First-principles data

1. Rh3Cu2Ag2 in Amm2: PET-OMat-S (machine-learned potential) polycrystalline shear modulus in the Voigt-Reuss-Hill approximation 59.49 GPa, VRH Young's modulus 157.6 GPa, highest phonon frequency at q = 0 for the cell used in the calculation 234.6 1/cm, energy relative to the Cmcm ordering -11.91 meV atom⁻¹, Poisson's ratio ν$_{H}$ in the Hill approximation 0.325, longitudinal sound velocity v$_{l}$ (polycrystalline) 4.646 km s⁻¹
2. monoclinic CuAgGeS$_{3}$ in Cm: SevenNet-l3i5 (machine-learned potential) polycrystalline shear modulus in the Voigt-Reuss-Hill approximation 18.49 GPa, VRH Young's modulus 50.46 GPa, Poisson's ratio ν$_{H}$ in the Hill approximation 0.364, longitudinal sound velocity v$_{l}$ (polycrystalline) 4.372 km s⁻¹, polycrystalline transverse sound velocity 2.019 km s⁻¹, Debye temperature derived from elastic moduli 246.4 K
3. HfZr2Ni4Ge2Si2 in Immm: DFT (PBEsol) density of states within about 0.4 eV of the Fermi energy 0.403 states/eV per atom, polycrystalline shear modulus in the Voigt-Reuss-Hill approximation 108.1 GPa, VRH Young's modulus 269.8 GPa, Poisson's ratio ν$_{H}$ in the Hill approximation 0.248, longitudinal sound velocity v$_{l}$ (polycrystalline) 6.173 km s⁻¹, polycrystalline transverse sound velocity 3.573 km s⁻¹
4. monoclinic Be$_{2}$HgZnTeSe$_{3}$ in Cm, -1.6% biaxial strain in the (001) plane: DFT (PBEsol) volume per atom 22.0 Å3/atom
5. Mg5NbO6 in C2/m: rVV10+U+SOC (remark: doubtful: a missing or small moment may come from starting with too little spin, or none) density of states within about 0.4 eV of the Fermi energy 0.569 states/eV per atom
6. trigonal Hg$_{2}$Pb$_{3}$SnS$_{6}$ in P3m1: PET-OMAD-S (machine-learned potential) (remark: without LO-TO splitting) ω$_{max}$(Γ) 224 1/cm
7. MgHgTe2 in Aem2: HSE06 hybrid DFT formation energy -0.65 eV/atom
8. tetragonal MnGe$_{2}$SeTe$_{2}$ in I4/mmm: r2SCAN meta-GGA (remark: not the ground state) magnetic moment 0.83 μB per atom
9. monoclinic RhSbSe$_{4}$ in C2/m: HSE06 hybrid DFT (remark: doubtful: the gap is so narrow that the bands may be inverted) hole effective mass (harmonic mean over directions) 0.211 mₑ
10. trigonal GaAl$_{2}$P$_{3}$ in P3m1: HSE06@PBE computed bandgap energy 2.25 eV
11. hexagonal V$_{4}$HfSiN$_{2}$ in P$\bar{6}$m2: r2SCAN meta-GGA formation energy -0.75 eV/atom
12. Mg2CdZnO4 in P3m1, -1.2% biaxial strain in the (0001) plane: r2SCAN meta-GGA volume per atom 12.7 Å3/atom
13. Sr3Bi2 in R-3c: HSE06 hybrid DFT (remark: doubtful: it includes the strain energy of another functional's geometry) formation energy -0.97 eV/atom
14. R-diniobium pentoxide: HSE06 hybrid DFT electron band mass 0.66 mₑ [measured: Nb2O5 (phase not stated): electron mass 3 m_e (density-of-states)]
15. HfCo2P2 in I4/mmm: optPBE-vdW formation energy -0.79 eV/atom
16. tetragonal NbIrGa$_{5}$ in P4/mmm, at 10 GPa: PET-OMat-S (machine-learned potential) volume per atom 15.7 Å3/atom
17. hexagonal ReFe$_{6}$Ge$_{6}$ in P6/mmm: PET-OMat-S (machine-learned potential) lowest zone-centre optic mode frequency (negative when imaginary) 52.97 1/cm
18. trigonal Pt$_{2}$Ga$_{2}$Sn in P$\bar{3}$m1: HSE06 hybrid DFT density of states within about 0.2 eV of the Fermi energy 0.203 states/eV per atom
19. NiNb2O6 in P-421m: N12 (remark: doubtful) hole effective mass (harmonic mean over directions) 4.218 mₑ
20. triclinic C$_{26}$H$_{26}$Cl$_{2}$N$_{2}$S$_{3}$ in P$\bar{1}$: rVV10 electron band mass 1.91 mₑ
21. alpha-plumbous oxide, +2% uniaxial strain along [100], other dimensions held: rVV10 electron band mass 0.31 mₑ
22. monoclinic PdCo$_{2}$AsTe in P2$_{1}$/m: r2SCAN meta-GGA theoretical density 8.597 g cm⁻³, average distance from each atom to its closest neighbor 2.355 angstrom, lattice constant a 5.936 angstrom, b 3.751 angstrom, c-axis lattice parameter 7.407 angstrom, angle between the a and c axes of the conventional cell 91.55 deg
23. orthorhombic TiNiAl$_{4}$ in I2$_{1}$2$_{1}$2$_{1}$: r2SCAN meta-GGA volume per atom 14.7 Å3/atom
24. monoclinic HfIn$_{2}$F$_{8}$ in C2/m: evGW0@r2SCAN computed bandgap energy 6.63 eV